Calculated properties

When a Ti dopant on a Zr site (Ti<sub>Zr</sub>) in polar orthorhombic ZrO<sub>2</sub> is calculated with DFT-HSE06 (remark: this charge state isn't settled), the nearest-neighbour distance d<sub>NN</sub> of Ti (neighbour: O), charge -4 is 2.15 Å and the Ti off-site displacement, q = -4 is 0.09 Å.